[r2SCAN ΔSCF on r2SCAN+rVV10 geometries] clean Ru(0001), C atom (in C11H13Hf; bonded to H, 2 C and Hf; one of 8 alike) of reacted HfCp2Me2 (split into C11H13Hf (on Ru) and CH3 (on Ru)), θ = 0.99 nm⁻² (remark: not checked against measurements; other products may be lower): initial-state part of the C 1s shift (relative to C bonded to H, 2 C and Hf in gaseous HfCp2Me2, after adding the adsorbate-free surface's work function) = 1.91 eV